Calculated properties

Zr2MnIr2RhAl2 [P-4m2]; PBEsol; ρ: 10.76 g cm⁻³; mean distance to the closest neighbouring atom: 2.679 Å; lattice parameter along the a axis: 4.381 Å; lattice constant c: 6.259 Å; Rh-site bond length averaged over the 8 nearest neighbours: 2.718 Å
monoclinic Gd2Mo2O7 [C2/m, #12]; PBEsol; ρ: 6.011 g cm⁻³; mean distance to the closest neighbouring atom: 1.955 Å; lattice parameter along the a axis: 6.584 Å; cell parameter along the b axis: 9.754 Å; lattice constant c: 5.376 Å; angle between the a and c axes of the conventional cell: 98.27 degrees
BaCdBiF [P4/nmm]; HSE06; ρ: 7.309 g cm⁻³; mean distance to the closest neighbouring atom: 2.854 Å; lattice parameter along the a axis: 4.676 Å; lattice constant c: 9.929 Å; Cd-site bond length averaged over the 8 nearest neighbours: 3.156 Å
monoclinic TiSn3TeS7 [Pm, #6]; r2SCAN+D3(BJ); ρ: 4.436 g cm⁻³; mean distance to the closest neighbouring atom: 2.540 Å; lattice parameter along the a axis: 8.772 Å; cell parameter along the b axis: 3.612 Å; lattice constant c: 8.942 Å; angle between the a and c axes of the conventional cell: 92.56 degrees